First-principles data

- m-Hf0.5Zr0.5O2 (001) slab in vacuum (P21/c, 2 cation layers), Hf and Zr in alternate planes, in-plane lattice relaxed, with areas as cut, bare: r2SCAN on r2SCAN+rVV10 geometries (remark: not checked against measurements; the film left that phase as it relaxed, and what it became depends on the search) excess energy per surface area (mean of both faces, relative to the crystal) 0.852 J/m², energy relative to the bulk monoclinic (P21/c) phase 708.0 meV per cation, magnitude of the difference between its faces' vacuum levels 0.00 eV
- freestanding (101)-oriented tetragonal ZrO2 (P42/nmc) thin film with a thickness of 3 cation layers, indexed on a 3.6 × 3.6 × 5.2 Å cell, in-plane lattice relaxed, with areas as cut, bare: PBEsol on r2SCAN+rVV10 geometries (remark: not checked against measurements; the film left that phase as it relaxed, and what it became depends on the search) excess energy per surface area (mean of both faces, relative to the crystal) 0.922 J/m², energy relative to the bulk monoclinic (P21/c) phase 514.6 meV per cation, magnitude of the difference between its faces' vacuum levels 0.00 eV
- a free-standing (111) film of 5 cation layers cut from polar orthorhombic (Pca21) HfO2, polar axis c, with 5 H2O taken up on each face per 45 Å² cell: PBEsol on r2SCAN+rVV10 geometries (remark: not checked against measurements; includes the effect of the field from its faces' net charge) excess energy per surface area (mean of both faces, relative to the crystal and free H2O at 0 K) -0.493 J/m², energy relative to the bulk monoclinic (P21/c) phase and free H2O at 0 K -78.3 meV per cation